DFT results

At the PBEsol on r2SCAN geometries level, one impact of a neutral 5 eV H atom on amorphous SiO2 with 1.4 free OH groups per nm² (incident along the normal, aimed at a point 0.1 Å from the highest Si atom, on a line that passes 1.28 Å from O at the top and 1.96 Å from H 0.1 Å above the top, slab at 0 K, at the moment of the greatest force on the projectile) (remark: not checked against measurements; one trajectory, not a mean; a learned potential made the glass) shows a system potential energy measured from that of the unperturbed target and the free projectile of 4.21 eV.
At the r2SCAN+rVV10 on r2SCAN geometries level, one impact of a neutral 15 eV He atom on clean W(100) surface (incident along the normal, on a line that passes 1.86 Å from W at the top and 1.99 Å from W at the top, slab at 0 K, at the moment of the greatest force on the projectile) (remark: not checked against measurements; one trajectory, not a mean) shows a system potential energy measured from that of the unperturbed target and the free projectile of 14.02 eV.
According to RPBE on r2SCAN geometries, one impact of a neutral 25 eV Ar atom on (100) surface of silicon, initially bare with p(2×2) buckled dimers, after addition of 10.2 chlorine atoms per square nanometer (incident along the normal, on a line that passes 1.55 Å from Cl 0.7 Å below the top and 1.81 Å from Cl 1.9 Å below the top, slab at 0 K, at the moment of the greatest force on the projectile) (remark: not checked against measurements; one trajectory, not a mean) has a system potential energy measured from that of the unperturbed target and the free projectile of 7.57 eV.
According to r2SCAN+rVV10 on r2SCAN geometries, one impact of a neutral 14 eV Ar atom on (0001) surface of graphite (incident at 60° from the normal, on a line that passes 1.38 Å from C at the top and 1.31 Å from C at the top, slab at 0 K, at the moment of the greatest force on the projectile) (remark: not checked against measurements; one trajectory, not a mean) has a system potential energy measured from that of the unperturbed target and the free projectile of 2.52 eV.
At the RPBE on r2SCAN geometries level, one impact of a neutral 35 eV Ar atom on fluorinated monoclinic HfO2(-111), with 18.3 F per nm² (incident along the normal, aimed at a point 0.1 Å from the highest Hf atom, on a line that passes 0.54 Å from F 1.8 Å above the top and 0.10 Å from Hf at the top, slab at 0 K, at the moment of the greatest force on the projectile) (remark: not checked against measurements; one trajectory, not a mean) shows a system potential energy measured from that of the unperturbed target and the free projectile of 12.59 eV.
At the r²SCAN level, one impact of a neutral 6.8 eV Xe atom on clean Pt(111) surface (incident at 30° from the normal, on a line that passes 1.91 Å from Pt at the top and 0.58 Å from Pt at the top, slab at 0 K, at the moment of the greatest force on the projectile) (remark: not checked against measurements; one trajectory, not a mean) shows a system potential energy measured from that of the unperturbed target and the free projectile of 3.65 eV.